Computed values

## Zn2TeS in P-4m2, #115
Stillinger-Weber (force field) results
energy of mixing from ZnS and ZnTe in the F-43m structure: 46.34 meV/atom